DFT results

Compound & Space group & System & Theory & Remark & Result & expt. \\
\hline
CsRb$_7$O$_4$ & #215 & - & DFT (LDA) & doubtful: it includes the strain energy of another functional's geometry & alloy formation enthalpy from the Fm$\bar{3}$m parent compounds Rb$_2$O and Cs$_2$O 3.620 meV atom⁻¹ & - \\
CoAl (cobalt aluminide) & #198 & neutral aluminum antisite on the cobalt site (Al$_\text{Co}$), supercell size: 32 atoms, chemical potential limit: Al-rich & DFT-PBE & - & formation energy E$_f$ -0.50 eV & - \\
wurtzite ZnO & P63mc & (10-10) surface, 5.6 Å film & HSE06@PBE & - & theoretical bandgap 3.00 eV & bulk ZnO (hexagonal, P63mc): band gap 3.35 eV \\
CSi$_2$(110) & #74 & 3.8-Å-thick slab & DFT-PBEsol & - & electronic DOS in a window of about ±0.2 eV centered on the Fermi energy 0.457 states/eV per atom & - \\
NiSi2 & Fm-3m & (111) surface, 12.5 Å film & DFT (LDA) & - & E$_{vac}$ − E$_F$ 4.73 eV & NiSi2 (Fm-3m): work function 5.03 eV \\
PdNiSi$_2$ & #31 & - & vdW-DF2 & - & electronic DOS in a window of about ±0.2 eV centered on the Fermi energy 0.288 states/eV per atom & - \\
CsRb$_2$Sn$_3$I$_9$ & #164 & - & PET-OMAD-S (machine-learned potential) & doubtful: the cell and its end members may not have kept one structure & alloy formation enthalpy from the Pm$\bar{3}$m parent compounds CsSnI$_3$ and RbSnI$_3$ -1.809 meV atom⁻¹ & - \\
InSe & R3m & sheet, 1 layer & PBE+D3(BJ) & - & E$_{vac}$ − E$_{VBM}$ 6.00 eV & - \\
NiAgAl2 & R-3m & - & WC & - & formation enthalpy -0.24 eV/atom & - \\
Sc$_2$InGaO$_6$ & #146 & neutral indium antisite on the scandium site (In$_\text{Sc}$) (site 1 of 2), 40 atoms per supercell & DFT-PBE & - & average outward breathing displacement of the defect's nearest neighbours 0.049 Å; maximum atomic displacement in the host lattice 0.069 Å & - \\
Sn$_2$GeSiO$_8$ & #5 & - & DFT-PBEsol & - & unit cell dimension a 7.030 Å; cell length b 7.021 Å; c 7.669 Å; crystal density 4.089 g/cm³; ⟨d$_{NN}$⟩ 1.741 Å; average distance from Sn to its 4 nearest neighbors 1.956 Å & - \\
TiNiSi$_4$(101) & #123 & 9.5-Å-thick slab & DFT-PBEsol & - & surface formation energy 1.58 J/m² & - \\
YB$_4$ (yttrium tetraboride) & #127 & fluorine on the boron site (F$_\text{B}$) (site 2 of 3), substituted fraction x = 1/32 & DFT (LDA) & - & unit cell dimension a 7.051 Å; c 3.993 Å; average bond length at the dopant site (5 nearest neighbors) 2.072 Å; volumetric strain based on volume per atom 1.908 % & - \\
InGa$_2$P$_2$As(100) & #44 & 4.0-Å-thick slab & BLYP & doubtful: it includes the strain energy of another functional's geometry & surface formation energy 0.35 J/m² & - \\
cubic spinel cadmium indate & - & - & HSE06@PBE & - & theoretical maximum bandgap in the neighbourhood of the Fermi energy 2.306 eV; theoretical energy gap between occupied and unoccupied states 2.306 eV & - \\
RuIrGaAl & #99 & - & DFT-PBE & - & electronic DOS in a window of about ±0.2 eV centered on the Fermi energy 0.391 states/eV per atom; mean carrier speed at the Fermi energy 5.686 10⁵ m/s & - \\